Computed values

Mg2GeSiO6 in R3, neutral Mg-on-Ge antisite, 40-atom cell, from the pure elements by DFT-PBEsol => formation energy 2.77 eV
Y3ScIn2N6 in Pmmm, neutral In vacancy, 24-atom cell, from the pure elements by DFT-PBEsol => formation energy 3.99 eV
Rh2CdSn in Fm-3m, neutral Sn vacancy, 32-atom cell, from the pure elements by PET-OMAD-S (machine-learned potential) => formation energy 2.49 eV
GaAl3O6 in Cm, neutral O vacancy (site 5 of 6), 30-atom cell, from the pure elements by DFT-PBEsol (remark: doubtful: it includes the strain energy of another functional's geometry) => formation energy 5.52 eV
PtSe2, neutral point defect Pt(Se) in a sheet, 36-atom cell, Se-rich by DFT-PBE => formation energy 3.13 eV
GaAl2As3 in P3m1, neutral point defect As(Ga), 24-atom cell, from the pure elements by MACE-MPA-0 (machine-learned potential) => formation energy 1.57 eV
ordered SbTe0.5Se0.5 in P3m1, neutral point defect O(i), 36-atom cell, from the pure elements by PBE+D3(BJ) (remark: doubtful) => formation energy -0.54 eV
CaZnBiF in P4/nmm, neutral point defect Bi(i), 32-atom cell, from the pure elements by PET-OMAD-S (machine-learned potential) => formation energy 2.17 eV
Mg17Tl6Al6 in C2, neutral point defect V(Mg) (site 7 of 9), 29-atom cell, from the pure elements by DFT (LDA) => formation energy 0.25 eV
LaYAl2O6 in R32, neutral La-on-Y antisite, 40-atom cell, from the pure elements by DFT-PBEsol (remark: doubtful: it includes the strain energy of another functional's geometry) => formation energy -0.16 eV
ordered Ge1.5Si1.5N4 in R-3m, neutral point defect V(N) (next to 3 Ge and 1 Si), 28-atom cell, from the pure elements by DFT (LDA) => formation energy 4.34 eV
Ca2GeO4 in P2_1/c, neutral point defect Ge(Ca) (site 2 of 2), 28-atom cell, from the pure elements by PBE+D3(BJ) (remark: doubtful: it includes the strain energy of another functional's geometry) => formation energy 5.01 eV
SnGeSi4 in P2_1, neutral point defect V(Sn), 24-atom cell, from the pure elements by SevenNet-0 (machine-learned potential) => formation energy 2.19 eV
ZnSiO3 in Cm, neutral O vacancy (site 4 of 6), 40-atom cell, from the pure elements by MACE-MPA-0 (machine-learned potential) (remark: doubtful: the cells may differ in a second way, such as a distortion that only some of them made, so their differences needn't come from the stated change) => formation energy 5.74 eV
SnSSe in R3m, neutral point defect Se(Sn) (site 2 of 2), 24-atom cell, from the pure elements by PET-OMat-S (machine-learned potential) => formation energy 1.88 eV
MoSi4C5 in P3m1, neutral Si vacancy (site 4 of 4), 40-atom cell, from the pure elements by DFT-PBEsol => formation energy 5.44 eV
Ti4Nb3Al9 in P4/mmm, neutral point defect V(Al) (next to 8 Al and 4 Ti), 32-atom cell, from the pure elements by DFT-PBE (remark: doubtful: it includes the strain energy of another functional's geometry) => formation energy 1.18 eV
AgCu3O2 in R-3m, neutral point defect V(Ag), 24-atom cell, from the pure elements by DFT-PBEsol => formation energy 0.44 eV
Zr2CSi in Pmc2_1, neutral point defect C(Si), 32-atom cell, from the pure elements by r2SCAN+SOC (remark: doubtful: it includes the strain energy of another functional's geometry) => formation energy 0.62 eV
Si8C5Ge3 in P-4, neutral Si vacancy (4-fold site), 32-atom cell, from the pure elements by PET-OMat-S (machine-learned potential) => formation energy 2.16 eV
ordered In0.4Ga0.2Al0.4As in Cm, neutral point defect Al(As) (next to 4 In), 30-atom cell, from the pure elements by LAK (remark: doubtful: it includes the strain energy of another functional's geometry) => formation energy 2.78 eV
BiSbSeTe2 in P1, neutral point defect V(Bi) (next to 1 Se and 5 Te), 30-atom cell, from the pure elements by DFT (LDA) => formation energy 1.75 eV
HfWTi2O8 in Cmm2, neutral point defect V(Ti) (site 2 of 2), 24-atom cell, from the pure elements by optB88-vdW (remark: doubtful: it includes the strain energy of another functional's geometry) => formation energy 4.15 eV
AlIn3P4 in P-43m, neutral P interstitial, 32-atom cell, from the pure elements by DFT-PBEsol => formation energy 2.84 eV
ordered ZnS0.5Se0.5 in P-4m2, neutral point defect Zn(S), 32-atom cell, from the pure elements by DFT-PBEsol => formation energy 4.75 eV
WMoSe3Te in P3m1, neutral Se vacancy (site 2 of 3), 24-atom cell, from the pure elements by PET-OMat-S+D3(BJ) (machine-learned potential) => formation energy 3.58 eV
V2TaMoC4 in C2/m, neutral point defect Vac(Mo), 32-atom cell, from the pure elements by DFT-PBEsol => formation energy 3.17 eV
ordered Sn0.125Si0.375Ge0.5 in P-43m, neutral point defect V(Ge), 32-atom cell, from the pure elements by optB88-vdW (remark: doubtful: it includes the strain energy of another functional's geometry) => formation energy 1.55 eV
WMoSe2Te2 in P-6m2, neutral Se vacancy, under -0.75% of biaxial strain in the (0001) plane (on the ordered crystal's own axes), 24-atom cell, from the pure elements by r2SCAN+rVV10 (remark: doubtful: it includes the strain energy of another functional's geometry) => formation energy 3.43 eV
PtPdSe2S2 in P-1, neutral point defect Pd(Pt) (site 2 of 2), 24-atom cell, from the pure elements by rev-vdW-DF2 => formation energy -0.04 eV
ordered Sb2Se0.5Te2.5, neutral point defect V(Sb) (next to 1 Se and 5 Te) in a sheet, 20-atom cell, from the pure elements by PBEsol+D3(BJ) (remark: doubtful) => formation energy 1.85 eV
SnPbSeTe in P4/nmm, neutral point defect Pb(Te), 32-atom cell, from the pure elements by MACE-MPA-0 (machine-learned potential) (remark: doubtful: it includes the strain energy of another functional's geometry) => formation energy 1.43 eV